crystal, space group, case, theory, remark, result, measured
orthorhombic NbTiSi2(010) surface, "Immm, orthorhombic", film thickness 6.7 Å, PET-OMat-S (machine-learned potential), -, surface formation energy 1.10 J/m2, -
trigonal RuHfP, "P31m, trigonal", -, r²SCAN, -, density of states within about 0.4 eV of the Fermi energy 0.463 states/eV per atom, -
trigonal Se, "P3121, trigonal", "Br at a substitutional site, on 1 of 27 sublattice sites", PBE+D3(BJ), -, ΔE_sub 0.47 eV, -
orthorhombic ordered Ta0.5Nb0.5P(100) surface, "Imm2, orthorhombic", film thickness 6.6 Å, PBE, doubtful: it includes the strain energy of another functional's geometry, surface formation energy 2.68 J/m2, -
hexagonal Nb2Ba4O9, "P63/m, hexagonal", -, MACE-MPA-0 (machine-learned potential), -, E_f -2.97 eV per atom, -
hexagonal NiPdSi, "P-62m, hexagonal", -, r2SCAN+rVV10, -, density of states within about 0.4 eV of the Fermi energy 0.263 states/eV per atom, -
B20 CoSi, P213, "(001) surface, 4.4 Å film", revPBE, -, electron work function 4.50 eV, CoSi (P213): work function 4.87 eV (polycrystal)
gamma-TeO2(010) surface, -, film thickness 5.1 Å, HSE06@PBE, -, ionization energy 6.90 eV, -
rhombohedral Sn2TiSe6, "R-3, rhombohedral", "sheet, 2-layer stack", r²SCAN, "doubtful: the cells may differ in a second way, such as a distortion that only some of them made, so their differences needn't come from the stated change", ionization energy 6.23 eV, -
SiGe, P3m1, "(11-20) surface, 4.0 Å film, hydrogen-capped", PBEsol0, -, theoretical lowest direct band-gap energy E_dir 3.458 eV, -
orthorhombic Hg2SiO4, "Fddd, orthorhombic", "sheet, number of layers: 1", PBE+D3(BJ), -, E_f -1.17 eV per atom, -
tetragonal WHfTe8, "P422, tetragonal", -, RPBE, -, E_f -0.18 eV per atom, -
monoclinic ordered NiGe0.5Si0.5(100) surface, "P21, monoclinic", film thickness 4.7 Å, PBE, -, electron work function 4.55 eV, -
rock-salt ZnO, Fm-3m, "(001) surface, 13.0 Å film", PBE, -, theoretical energy gap 0.67 eV, bulk ZnO (P63mc): band gap 3.2 eV (300 K)
trigonal Al3CuPt, "P3m1, trigonal", -, PBEsol, -, density of states within about 0.4 eV of the Fermi energy 0.210 states/eV per atom, -
rock-salt GeS, Fm-3m, -, PBE, -, a-axis lattice constant 5.437 angstrom; calculated density 4.326 g cm⁻³; avg. NN distance rNN 2.719 angstrom; mean interatomic distance between sulfur and its 6 nearest neighbouring atoms 2.719 angstrom, GeS (amorphous): density 3.31 g/cm³ (freshly precipitated powder)
Hf4Zr2Se7S5, -, sheet, RPBE, -, EA 4.97 eV, -
Ga3P2As, Cm, "(010) surface, 11.7 Å film", PBE+D3(BJ), -, EA 4.13 eV, -
monoclinic NiCoGeSi, "P21/m, monoclinic", -, MACE-MPA-0 (machine-learned potential), -, E_f -0.39 eV per atom, -
chalcopyrite ZnGeAs2, I-42d, under +3% of biaxial strain in the (001) plane, PBEsol, -, a-axis lattice constant 5.829 angstrom; lattice constant c 10.85 angstrom, "unstrained ZnGeAs2 (chalcopyrite, I-42d): a = 5.672, c = 11.153 Å (298 K)"
orthorhombic ordered Sn0.5Si0.5O2, "C2221, orthorhombic", -, MACE-MPA-0 (machine-learned potential), -, bulk modulus 19 GPa, -
Rh(001) surface, -, film thickness 11.5 Å, WC, doubtful: it includes the strain energy of another functional's geometry, surface formation energy 2.77 J/m2, -
TaWS4, Cm, "sheet, 2 layers", rVV10, -, electron work function 5.95 eV, -
monoclinic Ag3LiPt2H4, "C2, monoclinic", -, PBEsol, -, density of states within about 0.4 eV of the Fermi energy 0.139 states/eV per atom, -